First-principles data

Co(Me-amd)2/SiH3N(CH3)2 thermal ALD process for CoSi on the Co/Si-terminated CoSi(100) surface, doses: 10 Pa for 2 s then 100 Pa for 10 s, with 5 s purges, Me-amd: N,N'-dimethylacetamidinate
functional: a mean-field microkinetic model on optB88-vdW//rev-vdW-DF2 (worse than guessing on published processes)
remark: this model missed its lab check; growth from the precursor alone may be false; the precursor already loosens a ligand as it lands; the model has no sink for the precursor's carbon, so any that stays limits growth; unlimited, CVD-like growth from an endless supply of gas, off the film's composition, with solid C favoured; the amount may depend on the film's assumed reach; the cycles swing, perhaps falsely, and their mean is taken
net Co gain per ALD cycle at a substrate temperature of 200 °C: 3800 atoms/nm²
net Si gain per ALD cycle at a substrate temperature of 200 °C: 7600 atoms/nm²

thermal ALD of CoSi2 on Si-terminated CoSi2(111) from Co(EtCp)2, then Si3H8, doses: 10 Pa for 2 s then 100 Pa for 10 s, with 5 s purges
functional: a mean-field microkinetic model on optB88-vdW//rev-vdW-DF2 (worse than guessing on published processes)
remark: this model missed its lab check; growth from the precursor alone may be false; the model has no sink for the precursor's carbon, so any that stays limits growth; no growth of CoSi2, with solid SiC favoured; that may be false, as this functional puts deposition too far uphill
net Co gain per ALD cycle at a substrate temperature of 100 °C: 0.00 atoms/nm²
net Si gain per ALD cycle at a substrate temperature of 100 °C: 0.00 atoms/nm²
net Co gain per ALD cycle at a substrate temperature of 200 °C: 0.00 atoms/nm²
net Si gain per ALD cycle at a substrate temperature of 200 °C: 0.00 atoms/nm²